{"compound": "hydroxylated monoclinic HfO2(-111), with 2.3 terminal OH and 2.3 bridging OH per nm²", "system": "band of the O-H stretch of OH bonded to two Hf (one mode per cell) at the reacting site after the step O-H* + RuCp2 → O-Ru(C5H5)* + CpH, 1.3 nm² cell", "method": "GGA-PBEsol", "remark": "not checked against measurements; the product may have lower forms; rough, from few k-points", "infrared intensity (per cell, summed over both in-plane directions) [km/mol]": 20}
{"compound": "SiO2(101) (α-cristobalite, 4.9 single silanols/nm²)", "system": "band of the bend of CH bonded to two C and Mg (mixed with the C-C stretch of CH bonded to two C and Mg; the 2nd highest in wavenumber of 4 such; 2 modes per cell) at the reacting site after the step O-SiMe3* + MgCp2 → O-Mg(C5H5)* + Si(C5H5)Me3 (earlier: SiMe3(NMe2) binds at O-H and loses NMe2 as HNMe2), simulation cell of 1.6 nm²", "method": "rev-vdW-DF2", "remark": "not checked against measurements; the product may have lower forms", "infrared intensity (per cell, field normal to the surface) [km/mol]": 8.8}
{"compound": "amorphous InGaZnO4 with 6.9 OH per nm²", "system": "band of the bend of OH bonded to two Zn (one mode per cell) at the reacting site after the step O-H* + WF6 → O-WF5* + HF, 1.2 nm² cell", "method": "rev-vdW-DF2", "remark": "not checked against measurements; one small patch, and a learned potential made the glass; the product may have lower forms", "infrared intensity (per cell, field normal to the surface) [km/mol]": 1.4}
{"compound": "OH-functionalized Si(111) surface with one group bonded to each top-layer Si", "system": "band of the skeletal bend at Mo bonded to Cl and three O (mixed with the torsion of OH bonded to Si; 2 modes per cell) at the reacting site after the step O-H* + MoO2Cl2 → O-MoO2Cl* + HCl, simulation cell of 1.2 nm²", "method": "r2SCAN+rVV10", "remark": "not checked against measurements; an idealized termination; the product may have lower forms", "infrared intensity (per cell, field normal to the surface) [km/mol]": 3.5}
{"compound": "bare Ru(0001)", "system": "band of the torsion of CH3 bonded to C (the higher in wavenumber of 2 such; one mode per cell) at the reacting site after the step SiH3(NiPr2) → SiH3* + NiPr2*, 1.0 nm² cell", "method": "r2SCAN+rVV10", "remark": "not checked against measurements; the product may have lower forms", "infrared intensity (per cell, field normal to the surface) [km/mol]": 0.5}
{"compound": "β-Si3N4(0001) with 6.0 NH2 and 6.0 NH per nm²", "system": "band of the C-C stretch of CH3 bonded to C (mixed with the rock of CH3 bonded to C; the 2nd highest in wavenumber of 3 such; 2 modes per cell) at the reacting site after the step N-H* + Mo(NtBu)2(NMe2)2 → N-Mo(NtBu)2(NMe2)* + HNMe2, 1.5 nm² cell", "method": "GGA-PBEsol", "remark": "not checked against measurements; the product may have lower forms", "infrared intensity (per cell, field normal to the surface) [km/mol]": 3.8}